Computed values

Compound; Space group; Theory; Result
Sc2RhPt9; P4/mmm; r2SCAN meta-GGA; net magnetization 0.2 μB per atom
Li₃CuNi₂O₆; C2/m; r²SCAN+U; atomic volume 8 Å3/atom
Mg2Ru5GeB2; P4/mbm; r2SCAN meta-GGA; "Vzz(Mg) -0.52 ×10²¹ V/m²; Mg-site field-gradient asymmetry parameter 0.99; absolute value of the nuclear quadrupole coupling constant of magnesium 2.49 MHz; highest Mg NQR frequency 0.660 MHz; Vzz(Ge) 7.13 ×10²¹ V/m²; Ge-site field-gradient asymmetry parameter 0.00"
YbFeF6; R-3; r²SCAN+U; atomic volume 15 Å3/atom